Q: What does DFT-PBEsol give for a dilute Ta solute in W2C (space group Pbcn)?
A: The solution enthalpy ΔH_sol of tantalum is -1.01 eV, the dissolution energy of tantalum at saturation is -0.09 eV and the change in supercell volume due to one Ta atom is 1.6 Å^3.

Task: estimate the DFT (r2SCAN) result for a dilute Ta dopant in titanium nitride (Ti₄N₅) (space group I4/m, #87).
Answer: solution enthalpy ΔH_sol of tantalum -3.31 eV, dissolution energy of tantalum at saturation 0.09 eV and change in supercell volume due to one Ta atom 2.8 Å^3

Q: What does DFT (r2SCAN) give for a dilute Ta dopant in α-Zr₅Si₄?
A: The solution enthalpy ΔH_sol of tantalum is -0.57 eV, the dissolution energy of tantalum at saturation is -0.08 eV and the change in supercell volume due to one Ta atom is -6.6 Å^3.

Q: What does DFT (r2SCAN) give for a dilute Ta dopant in molybdenum silicide (Mo₃Si₄) (space group I4/mmm, #139)?
A: The solution enthalpy ΔH_sol of tantalum is -0.38 eV, the dissolution energy of tantalum at saturation is 0.47 eV and the change in supercell volume due to one Ta atom is 2.5 Å^3.

Task: estimate the DFT (r2SCAN) result for a dilute Ta solute in Hf6CN5 (space group C2/m).
Answer: solution enthalpy ΔH_sol of tantalum -0.52 eV, dissolution energy of tantalum at saturation 0.50 eV and change in supercell volume due to one Ta atom -2.1 Å^3

Task: estimate the DFT (r2SCAN) result for a dilute Ta solute in Mo4N3 (space group Imm2).
Answer: solution enthalpy ΔH_sol of tantalum -1.26 eV, dissolution energy of tantalum at saturation 0.37 eV and change in supercell volume due to one Ta atom 1.8 Å^3

Q: What does DFT (r2SCAN) give for a dilute Ta solute in Ti4BN2 (space group Cmcm)?
A: The solution enthalpy ΔH_sol of tantalum is -0.07 eV, the dissolution energy of tantalum at saturation is 0.24 eV and the change in supercell volume due to one Ta atom is 1.7 Å^3.

Q: What does DFT (r2SCAN) give for a dilute Ta solute in NbB3 (space group C2/c)?
A: The solution enthalpy ΔH_sol of tantalum is -2.30 eV, the dissolution energy of tantalum at saturation is 0.12 eV and the change in supercell volume due to one Ta atom is -0.3 Å^3.